DFT results

O8 Tc1 Ti3 in C222 by HSE06 → computed band gap 2.41 eV
Th3SiPON in R3m by r2SCAN → incompressibility 118 GPa
Rb7InGe8Te12 in R3 by HSE06 → computed E_g (direct) 1.59 eV, computed E_g^SOC 1.44 eV
As1 Li1 N2 in I-42d by r2SCAN → net spin moment 0.00 Bohr magnetons per atom
Fe2 Mg1 Ni3 Sb3 in I-4m2 by r2SCAN → net spin moment 0.00 Bohr magnetons per atom
BiAl3O6 in Pcca by r2SCAN+rVV10 → computed band gap 2.74 eV
Bi1 Ge1 Mo1 in Ama2 by r2SCAN+rVV10 → heat of formation -0.04 eV per atom
Pd1 V4 (130) in I4/m by r2SCAN+rVV10 → surface formation energy 2.92 J/m2
HgBeTe2 in I-42d, (102) surface by r2SCAN+rVV10 → IP 5.35 eV
N2 O2 Sc3 Ti1 in P4/mmm by r2SCAN → mean atomic volume 10.7 Å^3/atom
ScMg3TiSb4 in Cmc21 by r2SCAN+rVV10 → heat of formation -0.49 eV per atom
Ga1 Ge4 Nb1 Rb12 S18 in Cm by r2SCAN+rVV10 → incompressibility 20 GPa